DFT results

Al6SbAs5 (Cm) by TASK (remark: doubtful) => electron effective mass 0.21 m₀
MgTiRhIn (F-43m) by WC => electron effective mass 1.22 m₀
AgCuCdSiSe4 (I-4) by r²SCAN+D3(BJ)-ATM => electron effective mass 0.11 m₀
HfTiGe2C4 (P3m1) by r²SCAN+D3(BJ) (remark: doubtful) => electron effective mass 0.73 m₀
In2S2Se (Immm) by mTASK => electron effective mass 0.92 m₀
CaZn2PBr3 (Pm) by DFT-PBEsol => electron effective mass 0.19 m₀
Ba3In4O9 (R-3) by r²SCAN+rVV10 => electron effective mass 0.27 m₀
NaLi2BiCl6 (R3) by AM05 => electron effective mass 1.10 m₀
Ag2InGaSe4 (I-42m) by hybrid DFT (HSE06) => electron effective mass 0.10 m₀
Rb2TiBrCl5 (I4mm) by MS1 (remark: doubtful) => electron effective mass 3.07 m₀
ordered Mg0.2Zn0.8Se (I-4) by DFT-PBEsol => electron effective mass 0.11 m₀
Rb2MgI4 (I4/mmm) by DFT (r2SCAN) (remark: doubtful) => electron effective mass 0.68 m₀
Ag2SnPbBr6 (Cm) by DFT (LDA) (remark: doubtful) => electron effective mass 0.56 m₀
RbCs2K2F5 (C2/m) by DFT (r2SCAN) => electron effective mass 0.47 m₀
Al3P2As (I-4m2) by r²SCAN+D4 (remark: doubtful) => electron effective mass 0.32 m₀
LiZrPdAl (F-43m) by vdW-DF-cx => electron effective mass 0.92 m₀